Computed values

| Formula | Symmetry | Method | Result |
|---|---|---|---|
| RuPdSi2 | Fm-3m | MACE-MPA-0 (machine-learned potential) | lowest optical phonon at the zone centre (negative if imaginary) 94.26 cm⁻¹ |
| NbTaAl6 | P4/mmm | HISS | theoretical band gap 0.00 eV |